Simulation summary

Ni3O2 in Cmcm was studied in SOGGA, where its density of states within about 0.2 eV of the Fermi level equals 1.097 states/eV per atom, its spin polarisation near the Fermi level equals -52.89 % and its largest spin moment on one atom equals 0.859 μB.
Within DFT-LDA, TiCuB in #164 is found to have a density of states within about 0.2 eV of the Fermi level of 0.472 states/eV per atom.
Within r2SCAN+D3(BJ), 1T-zirconium(IV) telluride in #164 ([1-100] axis strained uniaxially by -1.6%) is found to have a density of states within about 0.2 eV of the Fermi level of 0.240 states/eV per atom, a mean Fermi velocity of 4.237 10⁵ m/s, an energy relative to the unstrained cell of 1.860 meV/atom and a uniaxial stress, positive in tension of -1.200 GPa.
Zr3N in #182 (at the lattice parameters of Zr3O) was studied in DFT (PBEsol) (remark: doubtful: the average over energy may be far from the value at the Fermi level itself, and can even change the other way), where its density of states within about 0.2 eV of the Fermi level equals 0.729 states/eV per atom.